LiNbO3-type zinc metatitanate by r2SCAN+U => density 5.21 g/cm³, energy above competing phases 37 meV/atom [observed: ZnTiO3 (R-3): density = 5.12 g/cm³ (298 K)]
CaHfZrN3 [P-3m1] by r²SCAN => density 7.70 g/cm³, energy above competing phases 15 meV/atom, cohesive energy 6.60 eV/atom, states at Fermi level 0.18 per eV per atom
In2Se3 (indium sesquiselenide) [Cmc21] by optB86b-vdW => density 5.91 g/cm³, energy above competing phases -22 meV/atom [observed: In2Se3 (P63/mmc): density = 5.67 g/cm³]
CdAlSiAs3 [Cm] by r2SCAN+rVV10 => density 4.64 g/cm³, energy above competing phases 32 meV/atom, cohesive energy 3.48 eV/atom
Al2SeS2 [P3m1] by r2SCAN+rVV10 => density 3.16 g/cm³, energy above competing phases 27 meV/atom, cohesive energy 4.41 eV/atom
HoMn6Ge6 [P6/mmm] by r²SCAN => density 8.18 g/cm³, energy above competing phases 26 meV/atom, states at Fermi level 0.25 per eV per atom
Re4CN [P-6m2] by r²SCAN => density 18.60 g/cm³, energy above competing phases 15 meV/atom, cohesive energy 7.17 eV/atom, states at Fermi level 0.27 per eV per atom
RaSr2PbTe4 [Cmmm] by r2SCAN+rVV10 => density 5.99 g/cm³, energy above competing phases 31 meV/atom, cohesive energy 3.95 eV/atom
AlTe (aluminium monotelluride) [P-3m1] by r2SCAN+rVV10 => density 4.07 g/cm³, energy above competing phases 7 meV/atom, cohesive energy 3.55 eV/atom
La2W3O12 (lanthanum(III) tungstate) [C2/c] by r²SCAN => density 6.56 g/cm³, energy above competing phases -1 meV/atom, cohesive energy 6.74 eV/atom [observed: density = 6570 kg/m³]
Cu4ZnGa4Al3 [P-43m] by r²SCAN => density 6.05 g/cm³, energy above competing phases 15 meV/atom, cohesive energy 3.40 eV/atom, states at Fermi level 0.26 per eV per atom
SiC3 [P42/nmc] by r²SCAN => density 1.88 g/cm³, energy above competing phases 996 meV/atom, cohesive energy 6.03 eV/atom